First-principles data

MGGAC gives the (3 1 1) surface of cubic AuIn$_{2}$ intermetallic [Fm-3m, #225] (9.9 Å film) an E$_{vac}$ − E$_{F}$ of 4.5 eV.
r2SCAN gives the (0 1 0) surface of orthorhombic Ti$_{3}$Ru$_{3}$Ni$_{2}$Al$_{2}$ intermetallic [Amm2, #38] (4.1 Å film) an E$_{vac}$ − E$_{F}$ of 4.4 eV.
PBEsol predicts that the (1 1 0) surface of tetragonal HfZr$_{2}$CN$_{2}$ [I4/mmm, #139] (4.6 Å film) has an E$_{vac}$ − E$_{F}$ of 2.6 eV.
optB88-vdW gives a (10-10) film of Ca2MgIn6 (about 11 Å thick (on the ordered crystal's own axes)) an E$_{vac}$ − E$_{F}$ of 3.7 eV.
PBEsol predicts that the (0 1 0) surface of monoclinic vanadium selenide V$_{3}$Se$_{4}$ [C2/m, #12] (8.3 Å film) (remark: not the ground state; doubtful) has an E$_{vac}$ − E$_{F}$ of 4.8 eV.
HSE06 gives the (100) surface of NbPt6Ni2 [C2/m] (16.5 Å film) an E$_{vac}$ − E$_{F}$ of 5.1 eV.
rev-vdW-DF2 gives the (0 0 1) surface of orthorhombic Ta$_{5}$Ru$_{6}$Cu intermetallic [Immm, #71] (13.1 Å film) an E$_{vac}$ − E$_{F}$ of 5.1 eV.
PBEsol gives the (1 1 0) surface of tetragonal Sc$_{2}$HfIr$_{3}$ intermetallic [P4/mmm, #123] (4.4 Å film) an E$_{vac}$ − E$_{F}$ of 4.0 eV.
HISS gives the (1 0 0) surface of tetragonal In$_{3}$Sn intermetallic [I4/mmm, #139] (4.7 Å film) an E$_{vac}$ − E$_{F}$ of 4.2 eV.
PBEsol predicts that the (1 1 0) surface of tetragonal Zr$_{5}$Fe$_{4}$Co intermetallic [P4/mmm, #123] (8.9 Å film) has an E$_{vac}$ − E$_{F}$ of 4.1 eV.
vdW-DF-cx gives the (1 0 1) surface of tetragonal Ir$_{2}$Ni intermetallic [I4/mmm, #139] (10.4 Å film) an E$_{vac}$ − E$_{F}$ of 4.9 eV.
HSE03 predicts that the (100) surface of Th2Pd2In [P4/mbm] (7.8 Å film) has an E$_{vac}$ − E$_{F}$ of 3.2 eV.
PBEsol gives a (100) film of calcium cobalt silicide CaCo$_{2}$Si$_{2}$ (about 10 Å thick) an E$_{vac}$ − E$_{F}$ of 4.2 eV.
HSE06 gives the (1 1 0) surface of orthorhombic Pt$_{3}$Ni$_{7}$ intermetallic [Pmm2, #25] (4.2 Å film) (remark: doubtful: the cells may be in different spin or electronic states, so their differences needn't come from the stated change) an E$_{vac}$ − E$_{F}$ of 4.8 eV.
HSE06 gives the (110) surface of Ir3Co4Pt [P4mm] (3.7 Å film) an E$_{vac}$ − E$_{F}$ of 4.9 eV.
HSE06 predicts that the (1 1 0) surface of tetragonal PtAg$_{5}$ intermetallic [P4/mmm, #123] (4.0 Å film) (remark: doubtful) has an E$_{vac}$ − E$_{F}$ of 4.6 eV.